Calculated properties

the reaction Ru(C6H6)(tmm)* + O* → Ru(cyclo[CCHCHCHCHCH])(tmm)* + OH* on Ru(0001), tmm: trimethylenemethane / harmonic transition-state theory on RPBE//rev-vdW-DF2 (remark: an adsorbate's ring lies on the surface, and has nearly left its metal) / base-10 logarithm of the per-site reverse rate constant in s⁻¹ at 300 °C and unit coverages -11.7
a-In–Ga–Zn–O with cation ratio In:Ga:Zn = 2:3:1, O atom (bonded to 1 In and 2 Ga; 2.74 Å from the defect) at an O vacancy holding two H (charge 0; as two H on metals; the missing O was bonded to 1 In and 2 Ga; nearest metals Ga at 1.8 Å, In at 2.2 Å, Ga at 2.4 Å, Ga at 3.4 Å and Ga at 3.8 Å) / DFT-r2SCAN (remark: such values missed their lab check; a learned potential made the glass; the sign means little, as η is near 1) / ¹⁷O C_Q 4.36 MHz / electric field gradient asymmetry parameter 0.90
zinc blende gallium monophosphide [F-43m, #216], Hf atom occupying a Ga lattice site (Hf_Ga), overall spin moment 0 μB when the defect charge is +1, 1 μB when it is 0 / HISS + one-dimensional multiphonon theory with HSE06 coupling (remark: from an extrapolated curve; other routes probably dominate; such values missed their lab check badly, and real capture can be far faster) / σn(T = 300 K) for direct multiphonon capture of an electron at a defect of charge +1 6.9e-24 cm²
three-step thermal Pt ALD (Pt(acac)2 → O2 → NH3) on Pt(111), doses: 10 Pa for 2 s then 100 Pa for 10 s then 100 Pa for 10 s, with 5 s purges, acac: acetylacetonate / a mean-field microkinetic model on optB88-vdW//rev-vdW-DF2 (worse than guessing on published processes) (remark: this model missed its lab check; the model has no sink for the precursor's carbon, so any that stays limits growth; no sign that the precursor is stable) / high-temperature end of the ALD window for a scan from 50 to 400 °C 375 °C
TS for gas-phase protolytic ligand exchange between In(CH3)3 and CH3C(O)OH forming In(CH3C(O)O)(CH3)2 with release of CH4, singlet pathway / ωB97X-D3(BJ) / magnitude of the imaginary vibrational frequency 1156 1/cm / net charge of the first reactant fragment from Hirshfeld population analysis 0.07 e
gas-phase protolysis TaH3Cp2 + HBr → TaH2Cp2Br + H2 / ωB97M-V//ωB97X-D3(BJ) / ratio of the Eckart tunneling-corrected to the uncorrected rate constant for the highest TS at 100 °C 1.2 / ratio of the Eckart tunneling-corrected to the uncorrected rate constant for the highest TS at 200 °C 1.1 / ratio of the Eckart tunneling-corrected to the uncorrected rate constant for the highest TS at 300 °C 1.1 / ratio of the Eckart tunneling-corrected to the uncorrected rate constant for the highest TS at 400 °C 1.1
distorted, bare (100) slab of cubic TaN, surface Ta atom (bonded to 5 N, and to O of the adsorbate; 0.4 Å below the adsorbate-free surface's top heavy atom) beside intact adsorbed OH, at a coverage of 0.65/nm² / PBEsol ΔSCF on r2SCAN+rVV10 geometries (remark: its lab check passed, but had no case like this; the thin slab distorts; the surface is metastable, as it has a lower form; the slab is probably too thin, so it may be 0.4 eV off; its calibration, in a metal, may not carry over) / Ta 4f7/2 core-level binding energy relative to EF (calibrated against one experimental peak) 24.05 eV
monoclinic hafnium(IV) oxide [P2_1/c, #14], pair made of a C atom occupying an O lattice site and an In atom occupying a Hf lattice site (C_O–In_Hf), O site (3 × Hf, 2.04–2.14 Å), q = +3 / DFT-r2SCAN (remark: such values missed their lab check) / O 1s EB(defective) − EB(pristine) in the initial-state picture for an atom 2.9 Å from the defect centre 0.21 eV / O 1s EB(defective) − EB(pristine) in the initial-state picture for an atom 3.2 Å from the defect centre 0.64 eV / O 1s EB(defective) − EB(pristine) in the initial-state picture for an atom 3.4 Å from the defect centre 0.79 eV / O 1s EB(defective) − EB(pristine) in the initial-state picture for an atom 3.5 Å from the defect centre 1.17 eV / O 1s EB(defective) − EB(pristine) in the initial-state picture for an atom 3.7 Å from the defect centre 0.53 eV / O 1s EB(defective) − EB(pristine) in the initial-state picture for an atom 5.4 Å from the defect centre 0.95 eV
F transfer from adsorbed SiF3I to the Ni/Si-terminated NiSi(010) surface (unit cell with b < a < c) to give SiF2I* and F* / harmonic transition-state theory on optB88-vdW//rev-vdW-DF2 (remark: the same calculation in rev-vdW-DF2 missed its lab check on barriers; the path may rise further; only an estimate, as no saddle converged) / decadic logarithm of the forward rate coefficient in s⁻¹ at 200 °C 9.2 / decadic logarithm of the forward rate coefficient in s⁻¹ at 300 °C 9.7 / decadic logarithm of the forward rate coefficient in s⁻¹ at 400 °C 10.0 / base-10 logarithm of the per-site reverse rate constant in s⁻¹ at 300 °C and unit coverages 1.2 / reactive sticking coefficient at 300 °C (log10) -2.7
monoclinic ZrO2 [P21/c], Pb on Zr's site, net spin 1 μB at charge +1 and 0 μB at charge 0 / HISS (remark: the host itself traps this carrier about as well; this method missed its lab check) / transition level ε(0/+1) measured from the VBM 0.79 eV / transition level ε(0/+1) measured down from the CBM 5.34 eV
AlN(0001) with 0.75 ML OH and 0.25 ML H2O together capping every top Al atom, Cl atom (bonded to B; accepting 2 H bonds from O; one of 3 alike) of intact adsorbed BCl3, at a coverage of 1.00/nm² / r2SCAN ΔSCF on r2SCAN+rVV10 geometries (remark: not checked against measurements; the slab has an unscreened polarization field; the surface is metastable, as it has a lower form; a bond of the surface opens) / ΔBE(Cl 2p3/2) vs. Cl bonded to B in BCl3(g) -3.02 eV / initial-state contribution to the chlorine 2p3/2 chemical shift from chlorine bonded to boron in BCl3 vapour -1.61 eV / final-state contribution to the Cl 2p3/2 core-level shift relative to Cl bonded to B in gas-phase BCl3 -1.41 eV
bare Al(111), band of the C-H stretch of CH bonded to two C (4 modes per cell) at the reacting site after the step RuCp2 → Ru(C5H5)* + C5H5*, 1.1 nm² cell / r2SCAN+rVV10 (remark: the product may have lower forms) / mean bond distance of the stretching bonds 1.083 angstrom / Cartesian interatomic force constant along the bond 33.0 eV/Å²
alpha-gallium mononitride, pair made of an Al atom occupying a Ga lattice site and a Mn atom occupying a Ga lattice site (Al_Ga–Mn_Ga), charge +1, spin 3/2, about C1 symmetry, nucleus: N with 1 Mn at 1.88 Å and 3 Ga at 2.00 to 2.01 Å, 1.88 Å from the atom with the most spin / PBEsol on HSE06 geometries / a_iso(¹⁴N) -1.98 MHz / ¹⁴N anisotropic hyperfine constant b (A∥ = a + 2b) -1.37 MHz / e²Qq/h (¹⁴N) 0.88 MHz / N↑ − N↓ in the atom's Voronoi cell -0.001 electrons
a-In–Ga–Zn–O with cation ratio In:Ga:Zn = 5:1:3, nearest metal to an H on metal at an O vacancy holding two H (charge +2) / HSE06 ΔSCF on r2SCAN geometries (remark: not checked against measurements; a learned potential made the glass; some sites include a lasting rearrangement of the glass) / dispersion (1 s.d.) of indium 3d core-level shifts among the 5 such sites occupied by indium 0.30 eV
Si dangling bond (backed by two N and one O) with an added NH2 near the Si4O5N2/Si(001) interface, a-Si4O5N2 side of interface 1, d = 4.1 Å / DFT-HSE06 (remark: one site in one model; the site was built around H, so may be tight; a lower structure may be missing; the passivant also bonds to other atoms; not checked against measurements) / EB vs. free NH2 radical, positive if bound, constant charge 0 2.77 eV / binding energy of NH2 (positive for bound) referenced to the free NH2 radical, EF at the valence-band maximum of Si 2.77 eV / binding energy (positive if bound) relative to a free NH2 radical, Fermi level at mid-gap of Si 2.77 eV / energy released on binding a free NH2 radical, Fermi level at the conduction band minimum of Si 2.77 eV
Si substitutional at the S site of freestanding single-layer GaS / DFT-HSE06 (remark: the defect holds the carrier little better than the perfect sheet does; such values missed their lab check) / transition level ε(+1/+2) measured from the VBM -0.28 eV / transition level ε(+1/+2) measured down from the CBM 3.52 eV / vacuum-aligned ε(+2/+1) -7.05 eV
pristine (001) facet of C54-type TiSi2, C atom (bonded to 3 H and C, and to Ti of the surface) of intact adsorbed Ta(NtBu)(NEt2)3, at a coverage of 0.64/nm² / r2SCAN ΔSCF on r2SCAN+rVV10 geometries (remark: not checked against measurements; the thin slab distorts; the surface is metastable, as it has a lower form; partly dissociated, with a bond stretched by over 18%; at best metastable, as a reacted form is lower; a bond of the surface opens) / core-level C 1s binding-energy shift (relative to C bonded to 3 H and C in gaseous Ta(NtBu)(NEt2)3, 1.53 Å from its heavy neighbour, after adding the adsorbate-free surface's work function) -0.84 eV / initial-state part of the C 1s shift (relative to C bonded to 3 H and C in gaseous Ta(NtBu)(NEt2)3, 1.53 Å from its heavy neighbour, after adding the adsorbate-free surface's work function) 1.36 eV / final-state (screening) part of the C 1s shift (relative to C bonded to 3 H and C in gaseous Ta(NtBu)(NEt2)3, 1.53 Å from its heavy neighbour, after adding the adsorbate-free surface's work function) -2.20 eV
F at the Cu/rock-salt TaN coincidence interface (Cu(111) ∥ TaN(111), Ta-terminated), solute at the most compressed of the Cu sites, 0.72 nm² of interface per solute, matching 13:9 surface unit cells, rotated 13.9°, TaN at -2.3% and -2.3% strain / DFT-r2SCAN (remark: not checked against measurements; an idealized interface, with no sites tried inside the TaN; the partner has distorted) / solute segregation energy, referenced to a substitutional site in bulk Cu (negative values favour segregation) -1.38 eV
InGaZnO4 (indium gallium zinc oxide) [P2/m, #10], Rh atom occupying a Ga lattice site (Rh_Ga), Ga and Zn ordered in rows, charge 0, spin 1, about Cs symmetry, nucleus: Rh with 5 O at 2.01 to 2.05 Å, part of the defect and with the most spin / PBEsol on HSE06 geometries / N↑ − N↓ in the atom's Voronoi cell 1.332 electrons
the reaction CH3CH2I* → CH3CHI* + H* on Rh(111) precovered with 3.0 PF3 per nm², 1.01 nm² cell / RPBE//rev-vdW-DF2 (remark: the barrier may be too high, as the path starts above the reactants' lowest state; only an estimate, as no saddle converged; a reactant or product has no intact minimum; the clean surface's value is doubtful; further bonds break past the saddle) / transition-state energy relative to that on the clean surface, both referenced to the gas phase 0.85 eV
α-quartz silicon(IV) oxide [P3_221, #154], pair made of a Ga atom occupying a Si lattice site and a S atom occupying an O lattice site (Ga_Si–S_O), charge 0, spin 1/2, about C1 symmetry, nucleus: Si with 3 O at 1.59 to 1.60 Å and 1 S at 2.12 Å, 2.12 Å from the atom with the most spin / DFT-HSE06 / N↑ − N↓ in the atom's Voronoi cell 0.006 electrons / local s-channel spin population (PAW-sphere projection) -0.003 electrons / Np↑ − Np↓ in the atom's PAW sphere -0.005 electrons / d contribution to the site's PAW-sphere spin magnetisation 0.001 electrons
H on 1L 1T-PtSe2 (one adsorbed atom) / HSE06+D3(BJ)//r2SCAN+rVV10 (remark: not checked against measurements) / adsorption energy referenced to the isolated gas-phase atom (negative if bound) -1.290 eV
loss of N(CH3)2 from surface-bound AlH2(N(CH3)2), giving AlH2* + N(CH3)2*, on Al/Ru-terminated RuAl(110) / RPBE//rev-vdW-DF2 / activation energy from the adsorbed reactant 1.63 eV / Ea,app (from the gas-phase reactant) -1.53 eV
clean hexagonal La2O3(0001) after uptake of 7.5 HCl/nm², removal of one surface atom as LaCl3(g), simulation cell with a 1.20 nm² cross-section parallel to the surface / RPBE//r2SCAN+rVV10 (remark: not checked against measurements; a rebuilt layer, which a real surface needn't reach; an upper bound) / removal energy of the most easily removed site found, with surface species providing any ligands 4.06 eV
OH adsorbed on Mo(110) precovered with 1.7 C6H6 per nm², 1.75 nm² cell / r2SCAN+rVV10//rev-vdW-DF2 (remark: the same calculation in rev-vdW-DF2 missed its lab check on clean surfaces) / formation energy referenced to gas-phase H2O and H2 -1.43 eV
oxygen interstitial near the heterointerface of an amorphous Al2O3 film on amorphous In3GaZn2O8, 3.4 Å inside amorphous In3GaZn2O8 from interface 2, 1×In + 1×O + 1×Zn bonding in charge state 0, 1×In + 2×Zn in charge state -2 / DFT-HSE06 (remark: one site in one model; the glass itself may hold the carrier; the defect moves or rebonds away from this site; not converged with the cell's size; its depth differs with its charge; this method missed its lab check) / E(0/-2) − EV, with EV of amorphous In3GaZn2O8 1.39 eV / E_CBM(a-In3GaZn2O8) − ε(0/-2) 0.88 eV / E(0/-2) − EV, with EV of amorphous Al2O3 1.87 eV / E_CBM(a-Al2O3) − ε(0/-2) 3.56 eV
rutile SnO2 (110) with no adsorbates, reaction Hf(NMe2)4 → Hf(NMe2)3* + NMe2* (dissociative adsorption), cell cross-section 1.29 nm² parallel to the surface / rev-vdW-DF2//r2SCAN+rVV10 (remark: not checked against measurements; charge probably enters the slab's conduction band, so it's sensitive to the k-mesh and method; sensitive to the slab's thickness) / energy of the product at the best site found, relative to the separated reactants -4.64 eV
clean W(110), N atom (bonded to 3 H, and to W of the surface) of intact adsorbed NH3, at a coverage of 0.88/nm² / r2SCAN on r2SCAN+rVV10 geometries / initial-state Bader charge of N (no core hole) -1.28 e / final-state Bader charge of N, including the core-hole charge -1.42 e / number of electrons gained by the adsorbate on core-hole formation from Bader analysis, which overestimates the charge transfer 0.47
clean, dimerized Si0.5Ge0.5(100) with p(2x2) dimer buckling, O atom (bonded to 2 Si of the surface) of reacted RuO4 (split into ORu (on Ge and Si), 2 × O (on Ge and Si) and O (on Si)), at a coverage of 0.82/nm² / PBEsol ΔSCF on r2SCAN+rVV10 geometries (remark: not checked against measurements; one random arrangement of the alloy; other products may be lower) / ΔBE(O 1s) vs. O bonded to Ru in RuO4(g) -3.00 eV
short-circuited TiN(111)/Pca2_1-Hf0.5Zr0.5O2(001)/TiN(111) heterostructure with each electrode terminated by its N plane, 8 cation planes thick, ordered alloy, rock-salt TiN strained to fit the film, abrupt single-domain model, polarization counted from cubic fluorite, with 1/2 H added for each outermost cation at its top interface / TASK on r2SCAN+rVV10 geometries (remark: not checked against measurements; an electrode reconstructed) / average electron barrier of the two contacts, poled up minus poled down 0.12 eV
reaction Si3H8* → SiH3SiH2SiH2* + H* on Si-terminated CoSi2(111) precovered with 2.7 Me-amd per nm², 1.49 nm² cell, Me-amd: N,N'-dimethylacetamidinate / rev-vdW-DF2 (remark: this method missed its lab check on clean surfaces' barriers; the layer rearranges into a lower form than its reference; the layer has a lower arrangement that the search missed) / reverse activation barrier from the separately adsorbed products 1.58 eV
α-calcium difluoride, fluorine divacancy (V_F–V_F), most stable geometry for each charge state / DD-r2SCAN (remark: not checked against measurements) / transition level ε(-1/0) measured from the VBM 11.11 eV / pressure coefficient of the (0/-1) transition level relative to the valence band maximum 40 meV/GPa / rate of change with pressure of EC − ET for the (0/-1) level 31 meV/GPa